Calculated properties

Compound & Space group & Theory & Result \\
\hline
orthorhombic SrZr$_{2}$N$_{2}$S$_{2}$ & Immm, No. 71 & DFT (r2SCAN) & density 4.48 g/cm^3; energy of cohesion 6.13 eV atom⁻¹ \\
triclinic Si$_{4}$O$_{8}$(O$_{2}$) & P1, No. 1 & r2SCAN+rVV10 & atomic volume 14.1 A^3/atom \\